DFT results

Within RPBE//r2SCAN+rVV10, the reaction O-H* + Si2Cl6 → O-Si(SiCl3)Cl2* + HCl (first ligand exchange; SiCl3 = trichlorosilyl) on GaN(0001) with every top Ga atom capped, three in four by OH and one in four by H₂O (slab model with a 1.05 nm² lateral cell) (remark: r2SCAN+rVV10 missed its lab check on barriers; the polar slab has an unscreened field) is found to have a transition-state energy relative to the separated reactants of 1.39 eV and an overall energy barrier including desorption (largest rise from any state to a later one) of 1.39 eV.
The reaction Si-O + H2 → Si-H + H-O of one molecule with one Si-O bond in amorphous Si₄₄O₆₆ (SiOₓ, x = 1.5) (at one 1.65 Å bond picked for a low product, with the attacked Si bonded to 2 O and 2 Si, and the leaving O to 2 Si at an angle of 153° to the bond) was studied in rev-vdW-DF2 on r2SCAN+rVV10 geometries (remark: barely checked against measurements; the glass is a bond-switching model; probably about 0.2 eV too low, to judge by coupled cluster on molecules), where its transition-state energy relative to the gas-phase molecule and pristine glass equals 1.99 eV and its transition-state energy above the molecule's lowest state beside the bond equals 1.90 eV.